{"compound": "Ag grain-boundary diffusion in the (10-12)[1-210] symmetric tilt GB of HCP Ru", "method": "RPBE", "remark": "the same calculation in r2SCAN missed its lab check", "activation energy for diffusion along [1-210] (including any defect formation energy) [eV]": 3.42, "activation energy for diffusion along [10-1-1] (including any defect formation energy) [eV]": 4.07, "activation energy in the easiest direction minus the bulk value [eV]": -1.03, "ΔQ + E_seg for the direction of lowest activation energy, with ΔQ = Q_gb − Q_bulk [eV]": -1.65}
{"compound": "monoclinic O2Zr", "system": "complex formed by chlorine substituting for oxygen and magnesium substituting for zirconium (Cl_O–Mg_Zr), charge -2, spin 1/2, on the O site with 3 Zr at a mean 2.09 Å, about C1 symmetry, nucleus: Zr with 7 O at 2.04 to 2.30 Å, 5.63 Å from the atom with the most spin", "method": "DD-PBE0 on HSE06 geometries", "remark": "hardly checked against measurements for such a metal; the orbital term is left out, and may be large; the isotropic part lacks core polarization", "anisotropic component (A∥ − A_iso)/2 of the ⁹¹Zr hyperfine tensor [MHz]": 0.40}
{"compound": "tetragonal MoSi2", "space_group": "I4/mmm", "system": "anti-site disordering, S = 0.50, where S = 1 is full order and S = 0 a random alloy, magnetic moments started ferromagnetic", "method": "PBEsol", "remark": "the lattice partly rebuilt itself on relaxing; a cell changed shape, which a film might not allow; relaxed without spin", "rms displacement u_rms of atoms from their lattice sites [Å]": 0.50, "greatest principal strain in any simulation cell with respect to the perfect crystal of equal volume, uncertain by ≤2 points [%]": 3.7}
{"compound": "bare MgO(100)", "system": "reaction NH3 → NH2* + H* (dissociative adsorption), 1.41 nm² cell", "method": "ωB97M-V//r2SCAN+rVV10", "remark": "r2SCAN+rVV10 missed its lab check on barriers; the products lie above the transition state; the saddle covers only part of the step; the saddle may be that of another motion", "E_a from the start of the path [eV]": 0.03, "ΔE_TS with reactants at infinite separation as reference [eV]": -0.27}